First-principles data

tetragonal Sr3Sc2O5S [#123] was studied in r2SCAN meta-GGA, where its cell volume per atom equals 16.2 Å³ per atom.
Within HSE06 hybrid DFT, rhombohedral CrGeS2 [#166] (remark: not the ground state) is found to have a net magnetization of 0.76 μ_B/atom.
Within rMS-RPBEl, Ag2CuSbTe4 [I-42m] (remark: doubtful: it includes the strain energy of another functional's geometry) is found to have a formation energy from the elements of -0.03 eV per atom.
tetragonal HfTiCN [#109] was studied in r2SCAN meta-GGA, where its density of electronic states g(E) within roughly 0.2 eV on either side of the Fermi level equals 0.289 states/eV per atom.
Within r2SCAN meta-GGA, rhombohedral Ba2OsBiO6 [#148] (remark: not the ground state) is found to have a wavenumber of the lowest-lying optical phonon at the Brillouin zone centre (negative if imaginary) of 38.53 cm^-1.
Within DFT-LDA, hexagonal TlGaSSe [#186] (+3.6% biaxial strain in the (0001) plane) (remark: doubtful: the gap is so narrow that the bands may be crossed or inverted) is found to have a calculated min. direct gap of 0.155 eV.
Within MACE-MPA-0 (machine-learned potential), BaCaNi2Ru2Ge4 [C222] is found to have a Voigt–Reuss–Hill shear modulus of 33.82 GPa, a Young's modulus (Voigt–Reuss–Hill average) of 86.62 GPa, a frequency of the highest optical mode at Γ in the computed cell of 234.8 cm^-1, a mixing energy relative to CaNiRuGe2 and BaNiRuGe2 in the I-4m2 structure of 39.94 meV per atom, a ν_VRH of 0.281 and a longitudinal acoustic velocity (polycrystalline average) of 4.035 km/s.
Within rev-vdW-DF2, TlCl2Br [Cm] is found to have a wavenumber of the lowest-lying optical phonon at the Brillouin zone centre (negative if imaginary) of 29.85 cm^-1.